| Crystal | Case | Theory | Remark | top-contact Schottky barrier for electrons minus that of the stoichiometric contact [eV] |
|---|---|---|---|---|
| (001)-oriented polar orthorhombic Hf0.5Zr0.5O2 (space group Pca2_1) between short-circuited (110)-oriented molybdenum electrodes | 8 cation planes thick, ordered alloy, bcc Mo strained to fit the film, abrupt single-domain model, polarization counted from cubic fluorite, with 1 O removed for each outermost cation at its top interface, polarized away from the top interface | r²SCAN+rVV10 | not checked against measurements | -0.24 |